Computed values

Crystal  Symmetry  System  Method  Shear modulus [GPa]  Young's modulus [GPa]
NiCu3  Pm-3m  -  r²SCAN  58  158
Ta2HfCaN5  Cmcm  spin-unpolarized  PBE  127  316